DFT results

sliding parallel H-MoTe2 bilayer (initial stacking AbA BcB, final stacking AbA CaC), biaxially strained by +1%, stacking written from the bottom layer up, anion sites capitalized | rev-vdW-DF2 (remark: not checked against measurements; sensitive to the choice of valence shells) | interlayer adhesion energy: 22.52 meV/Å^2 | activation energy for interlayer sliding: 23.77 meV per unit cell | areal sliding energy barrier: 2.168 meV/Å^2 | maximum interlayer shear stress: 535 MPa
a 5-layer stack of MoS2 in AbA BcB AbA BaB AcA stacking, sites lettered from the bottom, anions in capitals | r²SCAN+rVV10 (remark: not checked against measurements) | interlayer binding energy per interface: 22.18 meV/Å^2 | potential step (top vacuum minus bottom vacuum): -54.8 mV | out-of-plane 2D polarisation (positive upwards): -0.485 pC/m
bilayer of H-WSTe (S-W-Te from the bottom) on MoSe2 sliding from AbA BcB to AbA CaC stacking, stacking sequence read from the bottom up, capital letters denote anions, lattice-matched by strain | rev-vdW-DF2 (remark: not checked against measurements; sensitive to the choice of valence shells) | interlayer binding energy (in AbA BcB stacking): 23.09 meV/Å² | sliding barrier (out of AbA BcB stacking): 21.83 meV per unit cell | sliding barrier per area (out of AbA BcB stacking): 2.287 meV/Å² | energy barrier along the sliding pathway from the AbA CaC-stacked structure: 14.53 meV per unit cell | peak interlayer shear stress (out of AbA BcB stacking): 577 MPa
one layer of MoS2 placed on one layer of In2Se3 in its polar α phase, √7×√7 on 2×2 cells, rotated by 19°, the polar layer strained to fit, the polar layer's dipole away from MoS2, which lies on its sixfold side | rev-vdW-DF2 (remark: not checked against measurements) | interlayer adhesion energy: 16.07 meV/Å^2 | vdW gap d_vdW (atomic plane to atomic plane): 3.210 angstrom | electric potential of the vacuum above relative to the vacuum below: -1.004 V
monolayer H-MoTe2 on a polar monolayer of CuInP2S6, √3×√3 on 1×1 cells, rotated by 30°, the polar layer strained to fit, the polar layer's dipole away from H-MoTe2, which lies on its side without the Cu | r²SCAN+rVV10 (remark: not checked against measurements) | interlayer adhesion energy: 18.08 meV/Å^2 | vdW gap d_vdW (atomic plane to atomic plane): 3.400 angstrom | electric potential of the vacuum above relative to the vacuum below: -0.468 V | electron transfer from the polar layer to H-MoTe2: -0.82 ×10¹² cm⁻²
0°-twist heterobilayer with SnS2 above GaS shifted laterally from AbbA BcA to AbbA CaB stacking, stacking sequence read from the bottom up, capital letters denote anions, lattice-matched by strain | optB86b-vdW (remark: not checked against measurements; sensitive to the choice of valence shells) | interlayer binding energy (in AbbA BcA stacking): 19.39 meV/Å² | sliding barrier (out of AbbA BcA stacking): 15.77 meV per unit cell | sliding barrier per area (out of AbbA BcA stacking): 1.384 meV/Å² | sliding barrier (out of AbbA CaB stacking): 12.73 meV per unit cell | peak interlayer shear stress (out of AbbA BcA stacking): 313 MPa
parallel bilayer of PtS2 sliding from AbC AbC to AbC BcA stacking, stacking written from the bottom layer up, anion sites capitalized | rev-vdW-DF2 (remark: not checked against measurements; sensitive to the choice of valence shells) | interlayer binding energy (in AbC AbC stacking): 22.72 meV/Å² | sliding barrier (out of AbC AbC stacking): 55.42 meV per unit cell | sliding barrier per area (out of AbC AbC stacking): 5.088 meV/Å² | sliding barrier (out of AbC BcA stacking): 7.81 meV per unit cell | peak interlayer shear stress (out of AbC AbC stacking): 1201 MPa
a parallel bilayer of WS2 sliding from AbA BcB to AbA CaC stacking, at -1% biaxial strain, sites lettered from the bottom, anions in capitals | rev-vdW-DF2 (remark: not checked against measurements; sensitive to the choice of valence shells) | interlayer adhesion energy: 22.43 meV/Å^2 | activation energy for interlayer sliding: 14.72 meV per unit cell | areal sliding energy barrier: 1.725 meV/Å^2 | maximum interlayer shear stress: 483 MPa